compound	symmetry	case	theory	remark	result
HfZrSiGeO8	I-4m2	-	RPBE	-	effective mass of electrons 0.77 m_0
phenacite-type germanium nitride	-	-	PBEsol	-	volume per atom 12.4 Å³/atom
CaLa	Pm-3m	-	PBE	-	DOS within ~0.4 eV of E<sub>F</sub> 1.446 states/eV per atom; arithmetic mean of the Voigt and Reuss shear moduli 15.44 GPa; E<sub>Hill</sub> 38.84 GPa; elastic stiffness c11 35.38 GPa; elastic stiffness c12 22.34 GPa; elastic stiffness c44 27.16 GPa
Ag<sub>3</sub>Ca<sub>3</sub>P<sub>2</sub>As	P31m	neutral Ca vacancy defect, relative to the pure elements, supercell of 27 atoms	PET-OMAD-S+D3(BJ) (machine-learned potential)	-	formation enthalpy 3.97 eV
In<sub>2</sub>SrP<sub>2</sub>	P6<sub>3</sub>/mmc	neutral P vacancy defect, cell size N<sub>atoms</sub> = 30	PBE	doubtful	net spin magnetization integrated over the cell 0.333 Bohr magnetons; largest on-site spin moment 0.018 Bohr magnetons
HfO2	P42/nmc	(100) surface, 3.6 Å film	PBE	-	E<sub>surf</sub> 0.87 J m⁻²
Pt<sub>3</sub>Ge	C2/m	-	MACE-MPA-0 (machine-learned potential)	-	volume per atom 15.6 Å³/atom
Cd<sub>2</sub>Ni<sub>3</sub>Co<sub>3</sub>N<sub>2</sub>	Pmmm	O incorporated on the N sublattice (next to 4 Co and 2 Ni), 25% O doping	PBEsol	-	lattice parameter a 3.743 angstrom; lattice parameter b 3.807 angstrom; c 7.725 angstrom; average distance from the dopant site to its 6 nearest neighbors 1.944 angstrom; per-atom volume change ΔV/V<sub>0</sub> 1.072 %
ZnIn2	I4/mcm	-	PET-OMat-S (machine-learned potential)	-	volume per atom 23.2 Å³/atom
InBP<sub>2</sub>	R3m	-	MACE-MPA-0 (machine-learned potential)	-	volume per atom 18.3 Å³/atom
Ti<sub>2</sub>CuS<sub>4</sub>	I4<sub>1</sub>/amd	Ga incorporated on the Cu sublattice, site fraction 1/4	GFN1-xTB (tight binding)	-	DOS within ~0.4 eV of E<sub>F</sub> 1.178 states/eV per atom
Ta2MoCo	Fm-3m	-	PBE	-	elastic stiffness c12 154.9 GPa; elastic stiffness c44 91.65 GPa; largest on-site spin moment 0.982 Bohr magnetons; Poisson's ratio (Hill) 0.314; longitudinal acoustic velocity (polycrystalline average) 4.992 km s⁻¹; polycrystalline transverse sound velocity 2.600 km s⁻¹
Ge<sub>2</sub>N<sub>2</sub>O	Cmc2<sub>1</sub>	(010) surface, 11.7 Å thick film	HSE06@PBE	-	electron affinity χ 4.52 eV
Mg2PCl	R3m	Se substituting for Cl, 1 in 7	PBE+D3	doubtful: it includes the strain energy of another functional's geometry	substitution energy 0.58 eV
Cd<sub>5</sub>ZnMg<sub>2</sub>O<sub>8</sub>	Cm	-	MACE-MPA-0 (machine-learned potential)	-	formation energy per atom -1.59 eV atom⁻¹
Hg<sub>2</sub>Cd<sub>3</sub>Te<sub>5</sub>	Cm	Zn incorporated on the Cd sublattice (site 3 of 3), site fraction 1/9	SevenNet-l3i5 (machine-learned potential)	-	substitution energy 0.06 eV